Calculated properties

At the r²SCAN level, CsCl-type PtAl shows a density of states within about 0.4 eV of the Fermi energy of 0.312 states/eV per atom, a Hill-averaged shear modulus G$_{H}$ of 37.42 GPa, a Hill-averaged Young's modulus of 105.9 GPa, an elastic stiffness coefficient c$_{11}$ of 216.6 GPa, an elastic stiffness coefficient c$_{12}$ of 201.7 GPa and an elastic stiffness coefficient c$_{44}$ of 92.09 GPa.